DFT results

trimethylsilylated α-cristobalite SiO₂(101) (2.4 OSiMe3/nm², 2.4 OH/nm²), C atom (bonded to 3 H and Al; one of 2 alike) of intact adsorbed AlHMe2, surface concentration Γ = 0.61 nm⁻²; HSE06 ΔSCF on r2SCAN+rVV10 geometries (remark: its lab check passed, but had no case like this; one of several forms of this termination); binding energy Eb of the carbon 1s level with respect to the vacuum level of the surface without adsorbates (calibrated to one measured line) 287.84 eV
Si(100)-(2×1) with the dangling bond of every dimer atom saturated by one Cl, C atom (in C13H17HfO; bonded to H, 2 C and Hf; one of 8 alike) of reacted Hf(MeCp)2Me(OMe) (split into C13H17ClHfO (with Cl from the slab, with no bond to the surface) and CH3 (on Si)), surface concentration Γ = 0.42 nm⁻²; r2SCAN ΔSCF on r2SCAN+rVV10 geometries (remark: its lab check passed, but had no case like this; other products may be lower); binding energy Eb of the carbon 1s level with respect to the vacuum level of the surface without adsorbates (calibrated to one measured line) 289.35 eV
hydroxylated monoclinic ZrO2(-111), with 4.5 bridging OH per nm², C atom (bonded to 3 H and C) of intact adsorbed Pt(MeCp)Me3, coverage 0.75 per nm²; HSE06 ΔSCF on r2SCAN+rVV10 geometries (remark: its lab check passed, but had no case like this); binding energy Eb of the carbon 1s level with respect to the vacuum level of the surface without adsorbates (calibrated to one measured line) 289.98 eV
clean Ta(110), C atom (bonded to 3 H and C) of intact adsorbed acetic acid, surface concentration Γ = 0.81 nm⁻²; RPBE ΔSCF on r2SCAN+rVV10 geometries (remark: at best metastable, as a reacted form is lower); C 1s BE (vs. EF, one-point calibration to experiment) 285.48 eV
hydroxylated anatase TiO₂(001) surface (4.7 terminal OH/nm²), C atom (in CH3O3S; bonded to 3 H and S) of the adsorbed product of the step OH* + MeSO3H → O3SMe* + H2O, surface concentration Γ = 0.78 nm⁻²; PBEsol ΔSCF on r2SCAN+rVV10 geometries (remark: its lab check passed, but had no case like this; the real surface's full reconstruction is left out; the product may have lower forms); binding energy Eb of the carbon 1s level with respect to the vacuum level of the surface without adsorbates (calibrated to one measured line) 291.06 eV
bare RuAl(110), C atom (bonded to O and Co, and to 2 Ru and Al of the surface; one of 2 alike) of intact adsorbed dicobalt hexacarbonyl tert-butylacetylene, coverage 1.00 per nm²; RPBE ΔSCF on r2SCAN+rVV10 geometries (remark: its lab check passed, but had no case like this; partly dissociated, with a bond stretched by over 18%; at best metastable, as a reacted form is lower); C 1s BE (vs. EF, one-point calibration to experiment) 285.34 eV
bare Rh(111), C atom (in a molecule with no bond to the surface; bonded to H, N and 2 C; one of 2 alike) of intact adsorbed SiH3(NiPr2), coverage 1.01 per nm²; r2SCAN ΔSCF on r2SCAN+rVV10 geometries (remark: its lab check passed, but had no case like this; at best metastable, as a reacted form is lower); C 1s BE (vs. EF, one-point calibration to experiment) 285.08 eV
bare Si0.5Ge0.5(100), with buckled dimers (p(2×2)), C atom (in C8H13Pt; bonded to 3 C) of reacted Pt(MeCp)Me3 (split into C8H13Pt (on Ge and Si) and CH3 (on Si)), coverage 0.82 per nm²; r2SCAN ΔSCF on r2SCAN+rVV10 geometries (remark: its lab check passed, but had no case like this; one random arrangement of the alloy; other products may be lower; less sure, as electrons probably drifted into a level that the hole pulls down); binding energy Eb of the carbon 1s level with respect to the vacuum level of the surface without adsorbates (calibrated to one measured line) 289.62 eV
clean Mo(110), C atom (in C10H24N3W; bonded to 3 H and C; one of 6 alike) of reacted W(NtBu)2(NMe2)2 (split into C10H24N3W (on Mo) and C2H6N (on Mo)), surface concentration Γ = 0.65 nm⁻²; PBEsol ΔSCF on r2SCAN+rVV10 geometries (remark: its lab check passed, but had no case like this; other products may be lower; the hole is probably overscreened in this small cell; a charge-transfer final state, so the main line may lie higher); C 1s BE (vs. EF, one-point calibration to experiment) 285.36 eV
clean (112̄0) surface of the 4H polytype of SiC, C atom (in CH3In; bonded to 3 H and In) of reacted InMe3 (split into CH3In (on C and Si), CH3 (on Si) and CH3 (on C)), surface concentration Γ = 0.93 nm⁻²; r2SCAN ΔSCF on r2SCAN+rVV10 geometries (remark: its lab check passed, but had no case like this; other products may be lower); binding energy Eb of the carbon 1s level with respect to the vacuum level of the surface without adsorbates (calibrated to one measured line) 288.83 eV; C 1s core-level shift with respect to the substrate line 1.02 eV; initial-state contribution to the C 1s core-level shift relative to the substrate peak 0.08 eV; C 1s XPS shift due to final-state effects, measured from the substrate's own peak 0.94 eV
Si₃N₄(0001) (β phase, NH₂: 6.0 nm⁻², NH: 6.0 nm⁻²), C atom (in a molecule with no bond to the surface; bonded to 4 C) of intact adsorbed dicobalt hexacarbonyl tert-butylacetylene, surface concentration Γ = 0.67 nm⁻²; HSE06 ΔSCF on r2SCAN+rVV10 geometries (remark: its lab check passed, but had no case like this); binding energy Eb of the carbon 1s level with respect to the vacuum level of the surface without adsorbates (calibrated to one measured line) 290.28 eV
bare Cu(111), C atom (in C8H13Pt; bonded to H, 2 C and Pt; one of 4 alike) of the adsorbed product of the step Pt(MeCp)Me3 → Pt(MeCp)Me2* + Me*, coverage 1.14 per nm²; RPBE ΔSCF on r2SCAN+rVV10 geometries (remark: its lab check passed, but had no case like this; the product may have lower forms; the hole is probably overscreened in this small cell; a charge-transfer final state, so the main line may lie higher); C 1s BE (vs. EF, one-point calibration to experiment) 284.52 eV
amorphous Al₂O₃ bearing 7.2 OH groups per square nanometer, C atom (bonded to 3 H and C; one of 6 alike) of intact adsorbed Mo(NtBu)2(NMe2)2, surface concentration Γ = 0.45 nm⁻²; PBEsol ΔSCF on r2SCAN+rVV10 geometries (remark: its lab check passed, but had no case like this; one small patch, and a learned potential made the glass; the surface is metastable, as it has a lower form; at best metastable, as a reacted form is lower; a bond of the surface opens); binding energy Eb of the carbon 1s level with respect to the vacuum level of the surface without adsorbates (calibrated to one measured line) 290.21 eV
bare Co(0001), C atom (bonded to 2 H, C and Al; C-C 1.53 Å, C-Al 1.98 Å) of intact adsorbed AlEt3, coverage 1.19 per nm²; RPBE ΔSCF on r2SCAN+rVV10 geometries (remark: its lab check passed, but had no case like this; partly dissociated, with a bond stretched by over 18%; at best metastable, as a reacted form is lower); C 1s BE (vs. EF, one-point calibration to experiment) 283.43 eV
aminated monoclinic HfO2(001), with 3.8 bridging NH2 and 3.8 bridging OH per nm², C atom (bonded to 3 H and N; one of 8 alike) of intact adsorbed Hf(NMe2)4, coverage 0.95 per nm²; PBEsol ΔSCF on r2SCAN+rVV10 geometries (remark: its lab check passed, but had no case like this; the surface is metastable, as it has a lower form; at best metastable, as a reacted form is lower); binding energy Eb of the carbon 1s level with respect to the vacuum level of the surface without adsorbates (calibrated to one measured line) 289.42 eV
clean Ge(100)-p(2×2) surface with asymmetric dimers, C atom (in C2H6Al; bonded to 3 H and Al; one of 2 alike) of the adsorbed product of the step AlMe3 → AlMe2* + Me*, surface concentration Γ = 0.78 nm⁻²; HSE06 ΔSCF on r2SCAN+rVV10 geometries (remark: its lab check passed, but had no case like this; the product may have lower forms); binding energy Eb of the carbon 1s level with respect to the vacuum level of the surface without adsorbates (calibrated to one measured line) 287.74 eV
bare (111) face of Cu₂O, C atom (in C2H5; bonded to 2 H and C, and to O of the surface) of reacted AlEt3 (split into C4H10Al (on Cu and O) and C2H5O (with O from the slab, with no bond to the surface)), surface concentration Γ = 0.81 nm⁻²; PBEsol ΔSCF on r2SCAN+rVV10 geometries (remark: its lab check passed, but had no case like this; another termination may be more stable; the surface is metastable, as it has a lower form; other products may be lower; less sure, as electrons probably drifted into a level that the hole pulls down); binding energy Eb of the carbon 1s level with respect to the vacuum level of the surface without adsorbates (calibrated to one measured line) 291.70 eV
fluorinated wurtzite ZnO(10-10), with 11.9 F per nm², C atom (bonded to 3 H and C; one of 2 alike) of intact adsorbed iPrOH, coverage 0.75 per nm²; r2SCAN ΔSCF on r2SCAN+rVV10 geometries (remark: its lab check passed, but had no case like this; the surface is metastable, as it has a lower form; a bond of the surface opens); binding energy Eb of the carbon 1s level with respect to the vacuum level of the surface without adsorbates (calibrated to one measured line) 291.07 eV
clean Ru(0001), C atom (in C7H9Ru; bonded to H, 2 C and Ru; one of 4 alike) of the adsorbed product of the step Ru(EtCp)2 → Ru(EtCp)* + EtCp*, surface concentration Γ = 0.99 nm⁻²; PBEsol ΔSCF on r2SCAN+rVV10 geometries (remark: its lab check passed, but had no case like this; the product may have lower forms); C 1s BE (vs. EF, one-point calibration to experiment) 284.45 eV
(2×2)-O_fcc/Ir(111) at θ_O = 0.25, C atom (in C2H7NSi; bonded to 3 H and N; one of 2 alike) of reacted SiH3(NMe2) (split into C2H7NSi (on Ir and O), H (on Ir) and OH (with O from the slab, with no bond to the surface)), surface concentration Γ = 0.98 nm⁻²; RPBE ΔSCF on r2SCAN+rVV10 geometries (remark: its lab check passed, but had no case like this; other products may be lower); C 1s BE (vs. EF, one-point calibration to experiment) 284.93 eV
TiN(111), with a full layer of NH in the places of the next N, C atom (in C2H6Ga; bonded to 3 H and Ga; one of 2 alike) of the adsorbed product of the step N-H* + GaMe3 → N-GaMe2* + CH4, coverage 1.08 per nm²; PBEsol ΔSCF on r2SCAN+rVV10 geometries (remark: its lab check passed, but had no case like this; an idealized termination; the product may have lower forms; the hole is probably overscreened in this small cell); C 1s BE (vs. EF, one-point calibration to experiment) 284.47 eV
hydroxylated hexagonal La₂O₃(0001) (10.0 OH/nm²), C atom (in CH3AlCl; bonded to 3 H and Al) of the adsorbed product of the step O-H* + AlMe2Cl → O-AlMeCl* + CH4, surface concentration Γ = 0.83 nm⁻²; HSE06 ΔSCF on r2SCAN+rVV10 geometries (remark: its lab check passed, but had no case like this; one of several forms of this termination; the surface is metastable, as it has a lower form; the product may have lower forms; a little less sure, as it converged slowly); binding energy Eb of the carbon 1s level with respect to the vacuum level of the surface without adsorbates (calibrated to one measured line) 287.59 eV
amorphous Ta₂O₅ bearing 4.7 OH groups per square nanometer, C atom (in C12H29N3Ta; bonded to 3 H and C; one of 7 alike) of the adsorbed product of the step O-H* + Ta(NtBu)(NEt2)3 → O-Ta(NtBu)(NEt2)2* + HNEt2, surface concentration Γ = 0.79 nm⁻²; HSE06 ΔSCF on r2SCAN+rVV10 geometries (remark: its lab check passed, but had no case like this; one small patch, and a learned potential made the glass; the surface is metastable, as it has a lower form; the product may have lower forms); binding energy Eb of the carbon 1s level with respect to the vacuum level of the surface without adsorbates (calibrated to one measured line) 288.80 eV
amorphous InGaZnO₄ bearing 6.9 OH groups per square nanometer, C atom (bonded to N and 3 C; C-N 1.52 Å, C-C 1.53 Å) of intact adsorbed SiH2(NHtBu)2, surface concentration Γ = 0.43 nm⁻²; PBEsol ΔSCF on r2SCAN+rVV10 geometries (remark: its lab check passed, but had no case like this; one small patch, and a learned potential made the glass; the surface is metastable, as it has a lower form; a bond of the surface opens); binding energy Eb of the carbon 1s level with respect to the vacuum level of the surface without adsorbates (calibrated to one measured line) 291.01 eV
clean Pt(111), C atom (in C6H18HfN3; bonded to 3 H and N; one of 6 alike) of the adsorbed product of the step Hf(NMe2)4 → Hf(NMe2)3* + NMe2*, surface concentration Γ = 0.94 nm⁻²; PBEsol ΔSCF on r2SCAN+rVV10 geometries (remark: its lab check passed, but had no case like this; the program warned about the relaxation's electronic state; the product may have lower forms; the hole is probably overscreened in this small cell; a charge-transfer final state, so the main line may lie higher); C 1s BE (vs. EF, one-point calibration to experiment) 285.61 eV
bare (100) face of MgO, C atom (bonded to 2 H, N and C; one of 4 alike) of intact adsorbed SiH2(NEt2)2, surface concentration Γ = 0.57 nm⁻²; HSE06 ΔSCF on r2SCAN+rVV10 geometries (remark: its lab check passed, but had no case like this); binding energy Eb of the carbon 1s level with respect to the vacuum level of the surface without adsorbates (calibrated to one measured line) 289.95 eV
clean Al(111), C atom (bonded to 3 H and Si; one of 2 alike) of intact adsorbed SiMe2(NMe2)2, surface concentration Γ = 0.91 nm⁻²; PBEsol ΔSCF on r2SCAN+rVV10 geometries (remark: its lab check passed, but had no case like this; the hole is probably overscreened in this small cell); C 1s BE (vs. EF, one-point calibration to experiment) 285.03 eV
bare (101̄0) face of GaN, C atom (bonded to H, 2 C and Ru; C-C 1.42 to 1.43 Å, C-Ru 2.13 Å; one of 7 alike) of intact adsorbed RuCp2, surface concentration Γ = 1.01 nm⁻²; PBEsol ΔSCF on r2SCAN+rVV10 geometries (remark: its lab check passed, but had no case like this; partly dissociated, with a bond stretched by over 18%); binding energy Eb of the carbon 1s level with respect to the vacuum level of the surface without adsorbates (calibrated to one measured line) 289.88 eV
bare θ-TaN(0001), ending in Ta, C atom (in C4H12NSi; bonded to 3 H and N; C-N 1.46 Å) of reacted SiMe2(NMe2)2 (split into C4H12NSi (on Ta) and C2H6N (on Ta)), surface concentration Γ = 1.12 nm⁻²; PBEsol ΔSCF on r2SCAN+rVV10 geometries (remark: its lab check passed, but had no case like this; the surface is metastable, as it has a lower form; other products may be lower); C 1s BE (vs. EF, one-point calibration to experiment) 285.65 eV
bare NiSi(010), in the setting Pnma, whose b is the shortest axis, C atom (bonded to 2 H, N and C; one of 4 alike) of intact adsorbed Zr(NEtMe)4, coverage 0.44 per nm²; PBEsol ΔSCF on r2SCAN+rVV10 geometries (remark: its lab check passed, but had no case like this; the thin slab distorts; the surface is metastable, as it has a lower form; partly dissociated, with a bond stretched by over 18%; a charge-transfer final state, so the main line may lie higher); C 1s BE (vs. EF, one-point calibration to experiment) 286.09 eV